Simulation summary

## As3 Fe4 P1 Se4 [P1, No. 1]
GGA-PBEsol results
energy of formation: -0.44 eV per atom

## CaYAgS3 [P21/m], (010) surface, 7.8 Å film
GGA-PBEsol results
surface energy: 0.78 J/m²

## Ba1 Pt1 Te1 [P63/mmc, No. 194]
GGA-PBEsol results
calculated gap between filled and empty levels: 0.000 eV

## La1 P1 S1 Zn1 (11-20) [R-3m, No. 166], t_film = 8.6 Å
r²SCAN+SOC results
remark: doubtful: it includes the strain energy of another functional's geometry
surface energy: 0.52 J/m²

## Ce1 Li3 Sb2 [P-3m1, No. 164], mercury dopant on a lithium site (HgLi) (7-fold site), 1 out of 27
GGA-PBEsol results
lattice constant a: 4.550 Å
lattice constant c: 7.245 Å
mean distance from the doped site to its 7 nearest neighbours: 2.946 Å
change in volume per atom: 0.617 %

## Ag2 Cu7 [R-3, No. 148], platinum dopant on a copper site (PtCu) (next to 6 Ag and 6 Cu), 1 out of 28
HSE12s results
density of states within about 0.4 eV of the Fermi level: 0.228 states/eV per atom

## Ag1 Al1 Zr1 [P-62m, No. 189]
HSE results
calculated band gap: 0.00 eV

## Ca1 Cl3 Rb1 (101) [P4/mbm, No. 127], t_film = 6.5 Å
PET-MAD-S 1.6 (machine-learned potential) results
surface energy: 0.28 J/m²

## Fe5 Ni1 [C2/m, No. 12]
HSE results
remark: not the ground state
calculated band gap: 0.00 eV

## SrLaAsS [R3m], (11-20) surface, 8.6 Å film
GW (G0W0 from PBEsol) results
calculated smallest direct gap: 2.226 eV

## Fe2 Pt1 Ta1 [I-4m2, No. 119]
optB88-vdW results
density of states within about 0.2 eV of the Fermi level: 0.798 states/eV per atom
mean Fermi velocity: 3.094 10⁵ m/s
spin polarisation near the Fermi level: -50.69 %
largest spin moment on one atom: 1.994 μB

## Ru2 V5 [C2/m, No. 12]
GGA-PBEsol results
bulk modulus: 249 GPa

## Cl6 Cs2 K1 Mo1 [Fm-3m, No. 225]
r²SCAN results
energy of formation: -1.90 eV per atom

## Au1 Co2 Hf5 [I4/mcm, No. 140]
HSE results
density of states within about 0.4 eV of the Fermi level: 0.665 states/eV per atom

## CsErS2 [R-3m], (11-20) surface, 4.0 Å film
r²SCAN results
ionization potential: 5.27 eV

## CaZnAs [C2/m], (010) surface, 12.6 Å film
HSE results
remark: doubtful: it includes the strain energy of another functional's geometry
surface energy: 0.64 J/m²

## Co4 P2 Zr1 (001) [P42/mnm, No. 136], t_film = 8.7 Å
GGA-PBEsol results
surface energy: 2.71 J/m²

## Al4 Fe3 (100) [I4/mmm, No. 139], t_film = 5.9 Å
r²SCAN results
remark: doubtful
work function: 4.12 eV

## Al2 S1 Se2 [I41md, No. 109], tellurium dopant on a sulfur site (TeS), 1 out of 6
r²SCAN results
substitution energy: 0.98 eV

## Ag1 Au2 [Pnma, No. 62]
r²SCAN+SOC results
volume: 17.3 Å³ per atom

## Ir1 Mn2 Si1 [F-43m, No. 216]
PBEsol+DMFT results
largest lasting moment of a d shell in the paramagnet: 2.954 μB
largest instantaneous moment of a d shell: 3.229 μB

## MgZnSSe [Pm]
HSE results
calculated band gap: 3.07 eV

## Ti5Hf2C2N5 [P-1], neutral N vacancy (next to 3 Hf and 3 Ti), 28-atom cell
HSE results
density of states within about 0.4 eV of the Fermi level: 0.269 states/eV per atom

## Ti2Nb2CN3 [P4/mmm], (110) surface, 8.6 Å film
HSE results
calculated band gap: 0.00 eV